Calculated properties

Crystal & Space group & Case & Method & Remark & Result \\
\hline
rhombohedral CaTlTeI & R3m, #160 & - & LDA & - & formation energy from the elements -1.24 eV/atom \\
Ag2CuAl2 & R-3m & (10-11) surface, 7.4 Å film & PBEsol & doubtful: the reference from which the result counts may be unsound & surface formation energy 1.13 J/m² \\
alpha-YSF (100) surface & P4/nmm, #129 & 3.7 Å film & r2SCAN & - & surface formation energy 0.52 J/m² \\
triclinic BaSr2CrF8 & P-1, #2 & - & MACE-MPA-0 (machine-learned potential) & - & Hill shear modulus 19.40 GPa; isotropic Young's modulus in the Voigt–Reuss–Hill (VRH) scheme 46.96 GPa; Poisson's ratio (Hill) 0.210; longitudinal acoustic velocity (polycrystalline average) 3.606 km/s; shear sound speed (polycrystalline) 2.185 km/s; Debye temperature derived from elastic moduli 276.4 K \\
orthorhombic Ti3Se (010) surface & Cmcm, #63 & 14.1 Å film & LDA & - & work function Φ 4.06 eV \\
monoclinic Ca5LaN4 (100) surface & C2/m, #12 & 22.7 Å film & HSEsol & - & calculated VBM–CBM gap 0.00 eV \\
PdP3 & Im-3 & Se substituting for P, 1 in 24 & LDA & - & mean density of states in a window of roughly ±0.4 eV centred on E_F 0.392 states/eV per atom \\
hexagonal BaAgSb & P63/mmc, #194 & nickel substituting for silver, 1 in 8 & r2SCAN & doubtful: the moment doesn't fit the electron count, so bands are partly filled on this k-mesh & calculated ε(lowest unoccupied) − ε(highest occupied) 0.000 eV \\
cubic Pd3In & Pm-3m, #221 & - & BEEF-vdW & - & mean density of states in a window of roughly ±0.4 eV centred on E_F 0.794 states/eV per atom \\
cubic MnAl & Pm-3m, #221 & tantalum substituting for aluminum, 1 in 16 & HSE06 & doubtful & net spin magnetic moment per cell 58.12 Bohr magnetons \\
monoclinic ordered Ag2Si0.5Ge0.5SeTe2 & Cm, #8 & - & LC-ωPBE & doubtful: it includes the strain energy of another functional's geometry & energy of mixing ΔE_mix (reference states: Ag2GeSeTe2 and Ag2SiSeTe2, both in space group Cmc21) -0.428 meV atom⁻¹ \\
RhPt5 & P4/mmm & (110) surface, 7.8 Å film & r2SCAN & - & surface formation energy 2.14 J/m² \\
rhombohedral GeSi5 & R3, #146 & neutral interstitial hydrogen, 48-atom cell, Si-rich & vdW-DF3-opt2 & doubtful: it includes the strain energy of another functional's geometry & E_form 1.53 eV \\
monoclinic Ba2CoN2 (010) surface & C2/m, #12 & 8.4 Å film & r2SCAN & doubtful: the cell isn't fully relaxed & surface formation energy 0.53 J/m² \\
Ag2TlInS4 & I-4 & - & M06-SX & - & calculated VBM–CBM gap 1.17 eV \\
KBiSTe & R3m & (11-20) surface, 4.3 Å film & GW (G₀W₀@r2SCAN) & - & calculated lowest direct band-gap energy E_dir 4.107 eV \\